DFT results

Compound & Space group & System & Method & Remark & Migration barrier for diffusion in three dimensions (without zero-point energy) [eV] & Migration barrier for diffusion in three dimensions (with zero-point energy from r2SCAN) [eV] \\
\hline
IrSi & Pnma & Cl migration by the interstitial mechanism & r2SCAN+rVV10 on rescaled r2SCAN geometries & not checked against measurements; the small cell strains the interstitial, raising its energy; the small cell strains the saddle, raising its energy & 1.30 & 1.28 \\